formula  case  functional  remark  lowest unoccupied level of the slab's upper half (relative to vacuum) [eV]
a-SiO$_2$ (free OH termination) + 4.1 HF(ads)/nm² in a rearranged geometry  surface unit cell of 1.45 nm²  HSE06//r²SCAN+rVV10  a rebuilt layer, which a real surface needn't reach; one patch of a glass that a learned potential made  -1.47